Calculated properties

Zr5CS5 in C2/m
functional: r2SCAN
lightness in the CIE L*a*b* color space: 76
CIE 1976 a* coordinate: 0.00
CIELAB b*: 32
CIELAB chroma: 32

In$_{2}$SnBi in P4mm, no. 99
functional: r2SCAN+rVV10
ε″ (interband, 3 eV): 7.8
ε″ (interband, 5 eV): 1.6

Ba$_{3}$AgAu$_{3}$ in Imm2, no. 44
functional: r2SCAN
n(Ba 5p) per atom summed over filled states: 6.0
mean energy of the filled barium 5p states measured from the Fermi level: -14.24 eV
n(Ag 4d) per atom summed over filled states: 9.9
mean energy of the filled silver 4d states measured from the Fermi level: -4.96 eV
n(Au 5d) per atom summed over filled states: 9.8
mean energy of the filled gold 5d states measured from the Fermi level: -4.50 eV

CsSnIBr$_{2}$ in P4/mmm, no. 123
functional: r2SCAN+rVV10
main component V$_{zz}$ of the EFG tensor at Cs: 1.09 ×10²¹ V/m²
Cs quadrupolar asymmetry parameter η$_{Q}$: 0.00
Cs quadrupolar coupling magnitude: 0.090 MHz
highest zero-field quadrupole resonance frequency of the Cs nuclei: 0.019 MHz
main component V$_{zz}$ of the EFG tensor at Sn: -1.81 ×10²¹ V/m²
Sn quadrupolar asymmetry parameter η$_{Q}$: 0.00

YAu$_{2}$Sn in P6$_{3}$/mmc, no. 194
functional: r2SCAN
n(Sn 5p) per atom summed over filled states: 3.2
mean energy of the filled tin 5p states measured from the Fermi level: -3.02 eV

Sc6MnRh5 in Immm
functional: r2SCAN
minimum Sc–Rh interatomic distance: 2.76 angstrom
minimum Sc–Mn interatomic distance: 2.84 angstrom

Ca$_{3}$Mg$_{2}$ in Fdd2, no. 43
functional: r2SCAN
formation energy per atom: 0.03 eV/atom

Sc$_{2}$Ni$_{3}$IrSn$_{4}$ in P-4m2, no. 115
functional: r2SCAN
plasma frequency ω$_{p}$: 4.15 eV
rms electron group velocity at E$_{F}$: 4.93 ×10⁵ m/s
ρ$_{0}$ × λ: 14.8 ×10⁻¹⁶ Ω m²
minimum plasma energy ħω_p: 4.07 eV
ħω_p (max): 4.19 eV
resistivity–mean free path product along the best axis: 14.2 ×10⁻¹⁶ Ω m²

Na$_{4}$Pa$_{3}$UN$_{8}$ in R-3m, no. 166
functional: r2SCAN
average Bader charge of Na: 0.84 e
average Bader charge of Pa: 2.50 e
average Bader charge of U: 2.35 e
average Bader charge of N: -1.65 e

LiAmCl4 in I41/a
functional: r2SCAN
E$_{VBM}$ − E$_{VBM}$(opposite spin): 1.01 eV
opposite-spin conduction band edge above the CBM: 2.68 eV

SnGe2Te3 in Immm
functional: HSE06
calculated smallest valence-to-conduction band separation at the same k-point: 0.25 eV
calculated band-gap energy (incl. SOC): 0.10 eV
calculated smallest direct gap including spin–orbit coupling (SOC): 0.10 eV

SnSbSe$_{4}$ in C2/m, no. 12
functional: r2SCAN+rVV10
remark: metallic, and in good metals electrons carry most of the heat
K/G: 1.72
longitudinal wave speed c$_{L}$: 3.17 km s⁻¹
transverse sound velocity: 1.82 km s⁻¹
average acoustic velocity: 2.02 km s⁻¹
Θ$_{D}$: 202 K
minimum phonon thermal conductivity: 0.43 W/(m K)